First-principles data

Y5Ge6 in Cmmm / r2SCAN meta-GGA / permittivity at 633 nm (ε1): 3.0 / permittivity at 633 nm (ε2): 15
Ba₃Zn₄Ge₂ in No. 12 / r2SCAN meta-GGA / bulk modulus: 40 GPa
NiTiVS₄ in No. 74 / r2SCAN meta-GGA / states at the Fermi level: 0.33 per eV per atom
Cu2MgTe3 in P21/m / r2SCAN+rVV10 / states at the Fermi level per eV per atom of its element (Cu 3d): 0.14 / states at the Fermi level per eV per atom of its element (Te 5s): 0.010 / states at the Fermi level per eV per atom of its element (Te 5p): 0.39
Tl₂PaNpO₆ in No. 139 / r2SCAN shifted to the HSE06 gap / refractive index at 589 nm (across c): 2.31 / refractive index at 589 nm (along c): 2.27
ZnFeSnO₄ in No. 74 / GW (G0W0@HSE06) / calculated least direct gap: 1.38 eV / calculated band gap with spin-orbit coupling: 1.38 eV / quasiparticle weight at valence top: 0.75 / quasiparticle weight at conduction bottom: 0.84
Tl₃La₃HfS₈ in No. 166 / r2SCAN + SOC / r2SCAN gap with the coupling: 1.59 eV
Cd₅GeCl₁₂ in No. 12 / r2SCAN+rVV10 / hole mass (at 19° from a): 5.2 m_e / hole mass (along b): 5.7 m_e / hole mass (at 19° from the normal to the ab plane): 12 m_e